| compound | space group | system | method | remark | shortest Li–F separation, defect charge -1 [Å] |
|---|---|---|---|---|---|
| rhombohedral YOF | R-3m | interstitial lithium atom (Li_{i}) | hybrid DFT (HSE06) | this charge state isn't settled | 2.00 |